Formula & Space group & System & Method & Remark & Heat of formation [eV atom⁻¹] & expt. \\
\hline
orthorhombic Ir$_3$RhO$_8$ & Cmmm, orthorhombic & - & DFT (PBE) & - & -0.82 & - \\
trigonal Zn$_3$SnO$_4$ & P3m1, trigonal & - & DFT (PBEsol) & - & -1.32 & - \\
tetragonal ZnGeO$_2$ & P4/nmm, tetragonal & - & rev-vdW-DF2 & - & -1.18 & - \\
wurtzite silicon carbide & - & starting from the wurtzite structure & rev-vdW-DF2 & - & -0.25 & SiC (phase not stated): formation enthalpy -65.3 kJ/mol (298 K) \\
rhombohedral ordered Sr$_{0.5}$Ca$_{0.5}$O & R$\bar{3}$m, rhombohedral & - & DFT-LDA & doubtful: it includes the strain energy of another functional's geometry & -3.21 & - \\
cubic CuPbRb$_2$Br$_6$ & Fm$\bar{3}$m, cubic & - & DFT (PBEsol) & - & -1.18 & - \\
rhombohedral ordered Cd$_{0.625}$Zn$_{0.375}$S$_{0.875}$Se$_{0.125}$ & R3m, rhombohedral & - & LAK & doubtful: it includes the strain energy of another functional's geometry & -0.96 & - \\
epsilon-titanium monoxide & - & - & DFT (PBE) & - & -2.63 & TiO (phase not stated): formation enthalpy -542.7 kJ/mol (298.15 K) \\
monoclinic Mo$_2$Ti$_5$C$_3$N$_4$ & Cm, monoclinic & - & DFT (PBEsol) & - & -1.22 & - \\
Sr2LuMn3O7 & Pmmm & - & PBE+U & - & -2.67 & - \\
Pb4S3Se & Pm & - & PET-OMAD-S (machine-learned potential) & doubtful & -0.54 & - \\
ZrC & P63/mmc & - & r2SCAN+rVV10 & - & -0.88 & ZrC (Fm-3m): formation enthalpy -45 kcal/mol (298 K) \\
tetragonal MoW$_2$HfN$_2$ & P4mm, tetragonal & - & SevenNet-0 (machine-learned potential) & - & -0.58 & - \\
monoclinic NiMnSrF$_7$ & C2, monoclinic & - & PBE+U & - & -3.05 & - \\
hexagonal MoSeTe & P$\bar{6}$m2, hexagonal & - & DFT-LDA & - & -0.50 & - \\
hexagonal ordered In$_{0.5}$Ga$_{0.5}$S & P$\bar{6}$m2, hexagonal & - & rSCAN & doubtful: it includes the strain energy of another functional's geometry & -0.73 & - \\
orthorhombic ordered Cs$_{0.5}$Rb$_{0.5}$InBr$_{0.5}$Cl$_{2.5}$ & Imm2, orthorhombic & - & MACE-MPA-0 (machine-learned potential) & - & -1.53 & - \\
Na6PBi & P-6m2 & - & revPBE & doubtful: it includes the strain energy of another functional's geometry & -0.33 & - \\
SnSi3 & Fmm2 & - & PET-MAD-S 1.6 (machine-learned potential) & - & 0.22 & - \\
Ta2TiVO8 & Imm2 & - & revTPSS & doubtful: it includes the strain energy of another functional's geometry & -2.70 & - \\
monoclinic Zn$_2$CdMnO$_4$ & Pm, monoclinic & - & DFT (PBE) & - & -1.29 & - \\
hexagonal Mo$_3$TaS$_8$ & P$\bar{6}$m2, hexagonal & - & r2SCAN+D3(BJ) & - & -1.09 & - \\
trigonal WNbSe$_4$ & P$\bar{3}$m1, trigonal & - & DFT-LDA & doubtful: it includes the strain energy of another functional's geometry & -0.74 & - \\
rhombohedral ordered CdSe$_{0.5}$Te$_{0.5}$ & R3m, rhombohedral & - & r2SCAN+rVV10 & doubtful: it includes the strain energy of another functional's geometry & -0.59 & - \\